Calculated properties

aqueous-phase deprotonation step [Sn(C2O4)(H2O)2] → [Sn(C2O4)(OH)]⁻ + H2O + H⁺, ligand, in any protonation state: oxalate / DLPNO-CCSD(T)/CBS//B3LYP-D4 plus ωB97M-V/SMD solvation with no outer waters and a literature proton hydration energy (remark: the same calculation in ωB97M-V/SMD missed its lab check; the method's mean absolute error on like measurements is 4.4 log units) / −log₁₀ Ka (T = 25 °C): 3.1